Calculated properties

wurtzite ZnO [P63mc], Cu on Zn's site, charge +1, 2 unpaired electrons, no free-carrier scattering, 1e20 defects/cm³, averaged over directions
functional: r²SCAN + T-matrix and Boltzmann transport
remark: this method missed its lab check on dopants that give free carriers; leaves out scattering by the defect's spin or reorientation; the change in the bonds probably reaches beyond the atoms calculated; sensitive to a small gap between the defect's levels
lattice thermal conductivity at 300 K (with only the defect's mass change): 48.1 W/(m K)

4H-silicon carbide, point defect Ni_Si, 4H phase, 1×10²⁰ defects/cm³ on Si h sites, -2 charge state, spin moment 2 μ_B each, excluding scattering by free carriers, isotropic average
functional: PBEsol (partly with r²SCAN force constants) + T-matrix and Boltzmann transport
remark: the same calculation in r2SCAN missed its lab check on dopants that give free carriers; leaves out scattering by the defect's spin or reorientation; from a small supercell, whose images affect the defect strongly; the force constants are rough; sensitive to a small gap between the defect's levels
lattice thermal conductivity at 300 K (with only the defect's mass change): 265 W/(m K)

indium gallium zinc oxide [R3m, rhombohedral], point defect Sn_Zn, ordered model, q = +2, n_def = 1×10²⁰ cm⁻³, without phonon-carrier scattering
functional: r²SCAN + T-matrix and Boltzmann transport
remark: this method missed its lab check on dopants that give free carriers; the defect's scattering is probably a little low; the real, disordered material conducts heat much less well
lattice thermal conductivity at 300 K (along c): 15.8 W/(m K)

beta-gallium oxide, point defect W_Ga, octahedral Ga site, charge state +2, 1 unpaired electron, no phonon–free-carrier scattering, 1×10²⁰ cm⁻³, direction-averaged
functional: r²SCAN + T-matrix and Boltzmann transport
remark: this method missed its lab check on dopants that give free carriers; the defect's scattering is probably a little low; leaves out scattering by the defect's spin or reorientation
lattice thermal conductivity at 300 K (free paths limited by boundaries to 20 nm): 5.19 W/(m K)
lattice thermal conductivity at 300 K (free paths limited by boundaries to 100 nm): 7.87 W/(m K)
lattice thermal conductivity at 300 K (free paths limited by boundaries to 1000 nm): 11.6 W/(m K)

beta-Si3N4 [P63/m], interstitial Fe, neutral, 2 unpaired electrons, 1e20 defects/cm³
functional: PBEsol (partly with r²SCAN force constants) + T-matrix and Boltzmann transport
remark: the same calculation in r2SCAN missed its lab check; leaves out scattering by the defect's spin or reorientation; may not be converged in the phonon mesh; this method makes the pure crystal's conductivity far too high; rough, as an atom is too loosely held to be harmonic
lattice thermal conductivity at 300 K (perpendicular to c): 65.0 W/(m K)
lattice thermal conductivity at 300 K (along c): 158 W/(m K)

rutile tin dioxide, point defect Se_O, 1 x 10^20 uncharged defects per cm³, selenium relaxed away from the ideal site, mean over crystal directions
functional: PBEsol (partly with r²SCAN force constants) + T-matrix and Boltzmann transport
remark: the same calculation in r2SCAN missed its lab check
lattice thermal conductivity at 300 K (with only the defect's mass change): 34.6 W/(m K)
lattice thermal conductivity at 300 K (with only the defect's force-constant change): 27.4 W/(m K)

indium arsenide, point defect Mg_i, defects of charge +2, ignoring scattering from mobile carriers
functional: r²SCAN + T-matrix and Boltzmann transport
remark: this method missed its lab check on dopants that give free carriers; the defect's scattering is probably a little low; the host's gap nearly or wholly closes in this functional
lattice thermal conductivity at 300 K (1e17 defects/cm³): 24.2 W/(m K)
lattice thermal conductivity at 300 K (1e18 defects/cm³): 24.0 W/(m K)
lattice thermal conductivity at 300 K (1e19 defects/cm³): 22.7 W/(m K)
lattice thermal conductivity at 300 K (1e20 defects/cm³): 16.8 W/(m K)
lattice thermal conductivity at 300 K (1e21 defects/cm³): 8.81 W/(m K)

boron nitride [F-43m, cubic], point defect Ti_i, uncharged
functional: r²SCAN + T-matrix and Boltzmann transport
remark: this method missed its lab check
lattice thermal conductivity at 300 K (1e17 defects/cm³): 811 W/(m K)
lattice thermal conductivity at 300 K (1e18 defects/cm³): 779 W/(m K)
lattice thermal conductivity at 300 K (1e19 defects/cm³): 598 W/(m K)
lattice thermal conductivity at 300 K (1e20 defects/cm³): 270 W/(m K)
lattice thermal conductivity at 300 K (1e21 defects/cm³): 91.0 W/(m K)

sapphire (alumina), point defect Ni_i, neutral defects at 1e20 cm⁻³
functional: HSE06 (partly with r²SCAN force constants) + T-matrix and Boltzmann transport
remark: the same calculation in r2SCAN missed its lab check
lattice thermal conductivity at 300 K (perpendicular to c): 23.7 W/(m K)
lattice thermal conductivity at 300 K (along c): 25.7 W/(m K)

monoclinic ZrO2 [P21/c], vacancy on O's site, fourfold O site, charge +2, no free-carrier scattering, averaged over directions
functional: HSE06 (partly with r²SCAN force constants) + T-matrix and Boltzmann transport
remark: the same calculation in r2SCAN missed its lab check on dopants that give free carriers; the defect's scattering is probably a little low; the host's anharmonic force constants fit less well than usual; a lower structure may have been missed; this charge state may not be the stable one
lattice thermal conductivity at 300 K (1e21 defects/cm³): 5.02 W/(m K)

zinc blende boron phosphide [F-43m, cubic], point defect F_P, defect charge -1, spin moment 1 μ_B, off-site F configuration, scattering by free carriers excluded
functional: HSE06 (partly with r²SCAN force constants) + T-matrix and Boltzmann transport
remark: the same calculation in r2SCAN missed its lab check on dopants that give free carriers; leaves out scattering by the defect's spin or reorientation; from a small supercell, whose images affect the defect strongly
lattice thermal conductivity at 300 K (1e17 defects/cm³): 531 W/(m K)
lattice thermal conductivity at 300 K (1e18 defects/cm³): 501 W/(m K)
lattice thermal conductivity at 300 K (1e19 defects/cm³): 366 W/(m K)
lattice thermal conductivity at 300 K (1e20 defects/cm³): 162 W/(m K)
lattice thermal conductivity at 300 K (1e21 defects/cm³): 55.4 W/(m K)

monoclinic HfO2 [P21/c], interstitial P, charge +3, no free-carrier scattering, 1e20 defects/cm³, averaged over directions
functional: PBEsol (partly with r²SCAN force constants) + T-matrix and Boltzmann transport
remark: the same calculation in r2SCAN missed its lab check on dopants that give free carriers; the defect's scattering is probably a little low; the host's anharmonic force constants fit less well than usual
lattice thermal conductivity at 300 K (free paths limited by boundaries to 20 nm): 4.20 W/(m K)
lattice thermal conductivity at 300 K (free paths limited by boundaries to 100 nm): 6.19 W/(m K)
lattice thermal conductivity at 300 K (free paths limited by boundaries to 1000 nm): 8.60 W/(m K)

MgO [Fm-3m], Pd on Mg's site, charge +2, no free-carrier scattering, 1e20 defects/cm³
functional: r²SCAN + T-matrix and Boltzmann transport
remark: this method missed its lab check on dopants that give free carriers
lattice thermal conductivity at 300 K (with only the defect's mass change): 44.0 W/(m K)

cubic BAs [F-43m], interstitial Cl, charge +1, no free-carrier scattering, 1e20 defects/cm³
functional: r²SCAN + T-matrix and Boltzmann transport
remark: this method missed its lab check on dopants that give free carriers; rough, as an atom is too loosely held to be harmonic
lattice thermal conductivity at 300 K (with only the defect's force-constant change, as if it had no mass): 139 W/(m K)

zinc telluride, point defect C_Te, -2 charge state, 1 × 10²⁰ defects per cm³, excluding phonon scattering by free carriers
functional: PBEsol (partly with r²SCAN force constants) + T-matrix and Boltzmann transport
remark: the same calculation in r2SCAN missed its lab check on dopants that give free carriers; the defect's scattering is probably a little low
lattice thermal conductivity at 300 K (with only the defect's force-constant change): 14.8 W/(m K)

indium nitride, point defect C_In, defect charge +1, C in a relaxed off-site position, scattering by free carriers excluded, 1e20 defects per cm³, mean over crystal directions
functional: r²SCAN + T-matrix and Boltzmann transport
remark: this method missed its lab check on dopants that give free carriers
lattice thermal conductivity at 300 K (with only the defect's mass change): 68.6 W/(m K)

bixbyite indium oxide, point defect N_O, -1 charge state, 1 × 10²⁰ defects per cm³, excluding phonon scattering by free carriers
functional: r²SCAN + T-matrix and Boltzmann transport
remark: this method missed its lab check on dopants that give free carriers; the defect's scattering is probably a little low
lattice thermal conductivity at 300 K (with only the defect's force-constant change): 13.2 W/(m K)

gallium nitride, point defect Cr_Ga, neutral defect with 3 unpaired electrons, directionally averaged
functional: PBEsol (partly with r²SCAN force constants) + T-matrix and Boltzmann transport
remark: the same calculation in r2SCAN missed its lab check; leaves out scattering by the defect's spin or reorientation; from a small supercell, whose images affect the defect strongly; the force constants are rough; sensitive to a small gap between the defect's levels
lattice thermal conductivity at 300 K (1e17 defects/cm³): 224 W/(m K)
lattice thermal conductivity at 300 K (1e18 defects/cm³): 219 W/(m K)
lattice thermal conductivity at 300 K (1e19 defects/cm³): 186 W/(m K)
lattice thermal conductivity at 300 K (1e20 defects/cm³): 102 W/(m K)
lattice thermal conductivity at 300 K (1e21 defects/cm³): 30.8 W/(m K)

aluminum nitride, point defect As_Al, orientation-averaged, net charge -1 e, 1 unpaired e⁻, free-carrier scattering not included
functional: r²SCAN + T-matrix and Boltzmann transport
remark: this method missed its lab check on dopants that give free carriers; the defect's scattering is probably a little low; leaves out scattering by the defect's spin or reorientation
lattice thermal conductivity at 300 K (1e17 defects/cm³): 342 W/(m K)
lattice thermal conductivity at 300 K (1e18 defects/cm³): 325 W/(m K)
lattice thermal conductivity at 300 K (1e19 defects/cm³): 241 W/(m K)
lattice thermal conductivity at 300 K (1e20 defects/cm³): 105 W/(m K)

C [Fd-3m], Bi on C's site, neutral, 1 unpaired electron, 1e20 defects/cm³
functional: r²SCAN + T-matrix and Boltzmann transport
remark: this method missed its lab check; leaves out scattering by the defect's spin or reorientation
lattice thermal conductivity at 300 K (with only the defect's mass change): 488 W/(m K)
lattice thermal conductivity at 300 K (with only the defect's force-constant change): 555 W/(m K)

bromellite (beryllium oxide), point defect B_O, defect charge -3, conc. 1E20 cm-3, w/o free-carrier scattering, directional avg.
functional: HSE06 (partly with r²SCAN force constants) + T-matrix and Boltzmann transport
remark: the same calculation in r2SCAN missed its lab check on dopants that give free carriers
lattice thermal conductivity at 300 K (with only the defect's mass change): 357 W/(m K)